Computed values

RuOsIrP2 [P3m1] by DFT (r2SCAN) => net magnetic moment 0.0 μB/atom